(0001)-oriented α-Al₂O₃ with its surface hydroxylated to 15.3 bridging OH per nm², O atom (bonded to C and Hf; accepting an H bond from O; one of 4 alike) of intact adsorbed Hf(OEt)4, surface concentration Γ = 0.73 nm⁻² by HSE06 ΔSCF on r2SCAN+rVV10 geometries (remark: its lab check passed, but had no case like this) -> core-level O 1s binding energy (from the vacuum level of the adsorbate-free surface, calibrated to one measured line) 535.75 eV, core-level O 1s binding-energy shift (relative to the substrate's own line) 1.60 eV
gaseous RuCpMe, name: (cyclopentadienyl)(methyl)ruthenium by CCSD(T)//ωB97X-D3(BJ) (remark: not checked against measurements) -> vertical ionization energy 7.30 eV, adiabatic ionization energy 7.01 eV, vertical electron affinity 0.27 eV
Si₀.₅Ge₀.₅(100)-(2×1), one H per dimer atom, with 1.6 H per nm² then replaced by Br, 1.23 nm^2 surface supercell by rev-vdW-DF2//r2SCAN+rVV10 (remark: one random arrangement of the alloy; r2SCAN+rVV10 missed its lab check on level shifts) -> shift of the vacuum level from the unmodified surface (against the potential deep in the slab) 0.33 eV
C_B in free-standing monolayer h-BN by hybrid DFT (HSE06) (remark: a lower bound, as the guest's own compounds aren't counted; not checked against measurements) -> formation energy when neutral (B-rich, with C from graphite) 4.44 eV, formation energy when neutral (N-rich, with C from graphite) 1.77 eV
fourth transition state in the aqueous cleavage of the Si-O bond of SiF3-OAs(OH)2 (a cluster model of arsenic-doped oxide) by H3PO4, 3 further explicit waters, etchant at 1 mol/L, associative path; at this point: Si-O breaks by B3LYP-D4/C-PCM -> Si-O distance (bond to the leaving group) 2.866 Å, magnitude of the imaginary frequency 64 cm-1
GaN, complex formed by a Ga monovacancy and a substitutional F impurity at the N site (V_{Ga}–F_{N}), charge +1, spin 1, about Cs symmetry, nucleus: Ga with 4 N at 1.88 to 1.99 Å, 3.29 Å from the atom with the most spin, mean of 2 alike by hybrid DFT (HSE06) (remark: the ground state is unsure; the isotropic part lacks core polarization) -> principal ⁶⁹Ga hyperfine value (smallest in size) -9.52 MHz, principal ⁶⁹Ga hyperfine value (middle in size) -10.1 MHz, principal ⁶⁹Ga hyperfine value (largest in size) -10.5 MHz
ZnO(0001) (wurtzite, hydroxylated, 5.6 bridging OH/nm²), O atom (in C2H3O2; bonded to C, and to Zn of the surface; one of 2 alike) of reacted acetic acid (split into C2H3O2 (on Zn) and H (on O)), surface concentration Γ = 0.92 nm⁻² by PBEsol ΔSCF on r2SCAN+rVV10 geometries (remark: the slab has an unscreened polarization field; the slab's own field lowers the top's lines by roughly 0.2 eV against the substrate's; other products may be lower) -> core-level O 1s binding energy (from the vacuum level of the adsorbate-free surface, calibrated to one measured line) 535.23 eV, core-level O 1s binding-energy shift (relative to the substrate's own line) 1.71 eV
silicon oxycarbide (amorphous, 9 at% C, 0 at% H, model formula Si₄₂C₁₀O₆₄), reaction Si-O + H2 → Si-H + H-O of one molecule with one Si-O bond, at the saddle point for breaking a typical 1.61 Å bond between the Si under attack (4 O neighbors) and the leaving O (2 Si neighbors, bond angle 129°) by r2SCAN+rVV10 (remark: the glass is a bond-switching model; the attacked bond doesn't fully break) -> imaginary wavenumber with the rest of the glass held still 1024 cm-1, distance from the attacked Si to the leaving O 1.83 Å, distance from the attacked Si to the molecule's attacking H 1.66 Å, distance from the molecule's attacking H to the transferred H 1.12 Å, distance from the leaving O to the transferred H 1.13 Å
pristine monoclinic HfO₂(1̄11), top Hf atom (originally bonded to 6 O) carrying 2 tfac (the surface has 2 H on its O atoms; tfac = trifluoroacetylacetonate), 1.31 nm^2 surface supercell by r2SCAN+rVV10 (remark: a state may be metastable) -> Bader charge of the Hf atom 2.76 e, total Bader charge of the ligands -1.52 e, outward displacement of the Hf atom 0.03 Å, length of the Hf atom's shortest bond to the surface 2.05 Å, number of the Hf atom's remaining bonds to the surface 5
elementary step Mo(CH₂CHCHCH₂)* + O* → Mo(CH₂CHCCH₂)* + OH* on Mo(110) by harmonic transition-state theory on optB88-vdW//rev-vdW-DF2 (remark: the same calculation in rev-vdW-DF2 missed its lab check on barriers; a bond is so stretched that an adsorbate may be little more than its pieces) -> log10 of the backward rate constant in s⁻¹ (300 °C, per site at unit coverages) 6.4
hydrogenated amorphous silicon nitride (a-SiN:H, 20 at.% H, Si₄₄N₆₂H₂₆ supercell), one H2 molecule, guest in the most stable position of one cell, its centre 2.02 Å from the nearest atom of the empty glass, nearest guest–host pair H–H at 2.01 Å by PBE0-D3(BJ) on r2SCAN+rVV10 geometries (remark: not checked against measurements; the glass is a bond-switching model) -> solution energy (from the free gas, negative if bound) -0.10 eV
short-circuited Ru(0001)/Hf₀.₅Zr₀.₅O₂(111)/Ru(0001) capacitor with a polar Pca2_1 film, 6 cation planes thick, ordered alloy, hcp Ru strained to fit the film, abrupt single-domain model, polarization counted from cubic fluorite, with 1/2 O removed and 1/2 N added for each outermost cation at its top interface, polarized away from the top interface by LDA on r2SCAN+rVV10 geometries (remark: not checked against measurements) -> shift of the top interface's electron barrier from the stoichiometric interface's -0.11 eV
gaseous Ir(MeCp)(chd)⁻, doublet, rearranged, anion of: (1,3-cyclohexadiene)(methylcyclopentadienyl)iridium by ωB97X-D3(BJ) (remark: the ion is at best metastable) -> zero-point energy 6.369 eV
β-Si3N4(0001) with 6.0 NH2 and 6.0 NH per nm², band of the umbrella of CH3 bonded to C (2 modes per cell) at the reacting site after the step N-H* + Hf(MeCp)2Me(OMe) → N-Hf(MeCp)2(OMe)* + CH4, 1.5 nm² cell by DFT (PBEsol) (remark: not checked against measurements; the product may have lower forms) -> infrared intensity (per cell, field normal to the surface) 1.8 km/mol
amorphous oxide with a metal composition of In:Ga:Zn = 10:1:1, O atom (bonded to 3 In and 1 Zn at 2.09 to 2.31 Å), pristine structure from quench run 4 by DFT (r2SCAN) (remark: such values missed their lab check; a learned potential made the glass) -> quadrupole coupling C_Q of ¹⁷O 3.22 MHz, field-gradient asymmetry η 0.06
gaseous Mo(NtBu)(OH)⁻, triplet, anion of: (tert-butylimido)(hydroxo)molybdenum by PBE0-D3(BJ)//ωB97X-D3(BJ) (remark: the singlet is spin-contaminated, so the true gap is probably about twice this) -> electronic energy of the singlet relative to the triplet 0.30 eV
AlN, H interstitial (Hᵢ), total magnetic moment 0 μB for q = +1 and 1 μB for q = 0, metastable configuration at q = +1 by hybrid DFT (HSE06) (remark: one charge is never the lowest (negative U)) -> mass-weighted displacement ΔQ between the charge states (+1/0) 1.93 amu^½ Å, largest displacement of an atom between the charge states (+1/0) 1.00 Å
elementary step CH₂CHCHCH₂O* + O* → CH₂CHCHCHO* + OH* on Rh(111) by harmonic transition-state theory on rev-vdW-DF2 (remark: this method missed its lab check on barriers; a lower path, on which other bonds change too, may exist; only an estimate, as no saddle converged) -> log10 of the forward rate constant in s⁻¹ (200 °C, per site at unit coverages) 2.2, log10 of the forward rate constant in s⁻¹ (300 °C, per site at unit coverages) 4.2, log10 of the forward rate constant in s⁻¹ (400 °C, per site at unit coverages) 5.6, log10 of the backward rate constant in s⁻¹ (300 °C, per site at unit coverages) 0.7
amorphous oxide with a metal composition of In:Ga:Zn = 1:1:4, Zn atom (bonded to 4 O; 3.81 Å from the defect) at an O vacancy holding two H (charge 0; as two H on metals; the missing O was bonded to 1 Ga and 2 Zn; nearest metals Zn at 1.8 Å, Zn at 1.9 Å, Ga at 2.4 Å, Zn at 3.3 Å and Ga at 3.3 Å) by LAK on r2SCAN geometries (remark: such values missed their lab check; a learned potential made the glass) -> quadrupole coupling C_Q of ⁶⁷Zn 15.2 MHz
a (111) superlattice of perovskite SrTiO3 and CaTiO3, 3 and 1 cation planes in turn, stress-free, space group P1, pseudocubic axes a ≤ b ≤ c by DFT (LDA) (remark: the same calculation in r2SCAN+rVV10 missed its lab check; functionals disagree on how polar it is; the cell is polar, so this may be a frozen ferroelectric's response; its symmetry isn't settled; omits the quantum motion that keeps real SrTiO3 non-polar) -> soft-mode frequency along a 74 cm-1, soft-mode frequency along b 84 cm-1, soft-mode frequency along c 84 cm-1, soft-mode share of the ionic permittivity along a 0.37, soft-mode share of the ionic permittivity along b 0.19, soft-mode share of the ionic permittivity along c 0.16
Al8Mo3 (C2/m), 0.2 at.% excess Al, cell with β = 101° by RPBE + dilute-defect thermodynamics (remark: the same calculation in r2SCAN missed its lab check on diffusion in compounds; a lower path may exist) -> effective activation energy at 300 °C of diffusion by the Mo vacancy, formation plus migration (along c) 4.30 eV, effective activation energy at 300 °C of diffusion by the Al antisite-vacancy pair, formation plus migration (along c) 5.09 eV, effective activation energy at 300 °C of diffusion by the Mo antisite-vacancy pair, formation plus migration (along c) 7.03 eV, effective activation energy at 300 °C of diffusion by the divacancy, formation plus migration (along c) 5.42 eV, effective activation energy at 300 °C of diffusion by the Mo interstitial, formation plus migration (along c) 7.20 eV
N₂ molecule at an interstitial site in amorphous InGaZnO with an In:Ga:Zn ratio of 1:3:2, site: beside a void, form at q = 0: N₂ molecule, metal bonds: none on either N, EC − EF = 0 eV, reference: N₂(g) by HSE06 (relaxed in HSE06) (remark: a learned potential made the glass; not checked against measurements; without dispersion; one site in one model) -> formation energy (charge 0) 1.14 eV
gaseous CHClI2, name: chlorodiiodomethane by ωB97M-V//ωB97X-D3(BJ) -> C 2p share of the extra electron's orbital in the fragmented anion 69 %, Cl 3p share of the extra electron's orbital in the fragmented anion 13 %, I 5p share of the extra electron's orbital in the fragmented anion 11 %, share of the extra electron's orbital in the fragmented anion that lies outside the free atoms' occupied shells 5 %, root-mean-square radius of the extra electron's orbital in the fragmented anion 1.6 Å
gaseous SbH2(NH2) by PBE0-D3(BJ) -> shortest Sb-H distance (centre to ligand) 1.711 Å, longest Sb-H distance (centre to ligand) 1.724 Å, Sb-N distance (centre to ligand) 2.038 Å, intrinsic atomic orbital charge on the central Sb 0.59 e, Bader charge on the central Sb 1.20 e
RhSn2 (Cmce), r2SCAN structure, axes b < c < a by r2SCAN+SOC -> mean Fermi velocity 6.42 ×10⁵ m/s
a-InZnO (In:Zn = 5:1), O atom (bonded to 3 In and 1 Zn at 1.92 to 2.23 Å), pristine structure from quench run 2 by HSE06 on r2SCAN geometries (remark: such values missed their lab check; a learned potential made the glass) -> quadrupole coupling C_Q of ¹⁷O -1.70 MHz
the reaction H2O* → OH* + H* on Cu(111) by non-spin-polarized r2SCAN+rVV10//rev-vdW-DF2 in VASP (remark: the same calculation in rev-vdW-DF2 missed its lab check; these minima needn't be the lowest) -> forward barrier from the local minimum just before the transition state 1.167 eV, reverse barrier from the local minimum just after the transition state 1.307 eV
monoclinic P21/c Hf₀.₅Zr₀.₅O₂ with 3.12% cation-site Ca doping and 1.56% of O sites vacant for charge compensation, lattice-matched to the polar phase's (001) plane under -3% biaxial strain, own minimum-energy orientation, cation disorder from a single Zr₁₆Hf₁₅CaO₆₃ SQS by DFT (PBEsol) (remark: not checked against measurements) -> shortest edge of the pseudocubic cell 4.888 Å, middle edge of the pseudocubic cell 5.088 Å, longest edge of the pseudocubic cell 5.416 Å
an isolated pair of neutral Al and Tl atoms, lowest electronic state found, classical scattering by the repulsive part of the potential, by centre-of-mass energy by scalar-relativistic Hartree-Fock (remark: not checked against measurements) -> momentum-transfer cross section (at 100 eV) 4.17 Å², momentum-transfer cross section (at 300 eV) 2.57 Å², momentum-transfer cross section (at 1000 eV) 1.32 Å², momentum-transfer cross section (at 3000 eV) 0.660 Å²
near-interface regular Al–O bond, a-Al₂O₃ on a-InGaZn₄O₇, 2.9 Å into the amorphous Al2O3 from interface 1, total charge 0, reaction: Al-O + H2 → Al-H + H-O by r2SCAN + harmonic transition-state theory (remark: one path at one site in one model; the reactants have a lower arrangement; only H's modes are counted, with one too many at the saddle; no tunnelling; not checked against measurements) -> kinetic isotope effect on the forward rate, hydrogen over deuterium (at 125 °C) 1.3, kinetic isotope effect on the forward rate, hydrogen over deuterium (at 400 °C) 1.2
N_O in the TaC(001)/m-HfO₂(001)/TaC(001) stack, within the monoclinic HfO₂ layer, d = 9.1 Å from the electrode's outermost plane, interface 1, 3 Hf neighbours, 7.5×10¹³ cm^-2 by hybrid DFT (HSE06) (remark: one site in one model; not checked against measurements) -> formation energy at the electrode's Fermi level (against N2 molecules and O2 molecules) 3.01 eV
fcc Cu(111) / 1 atomic plane of bcc W(110) / fcc Cu(111) junction, stacking sequence from the bottom, 9:7:9 surface-cell match, coherency strain at most 1.7%, relative azimuthal rotation of close-packed rows between neighbours 7° then 7°, untwinned leads of identical orientation by RPBE (remark: the same calculation in r2SCAN missed its lab check; an idealized interface) -> work of adhesion (between the W and the upper Cu) 3.40 J/m²